a-HfO₂ with a surface OH coverage of 6.7 per nm², full inhibitor layer of diethyl sulfide (bound by Et2S → Et2S*), 1.19 nm² slab cell, inhibitor loading 2.5 molecules/nm² by HSE06-D3(BJ)//r²SCAN+rVV10 (remark: r2SCAN+rVV10 missed its lab check on layers' densities and losses; one patch of a glass that a learned potential made; this layer may not form) => mean reaction energy per molecule -1.00 eV, reaction energy of putting back the most weakly held molecule -0.86 eV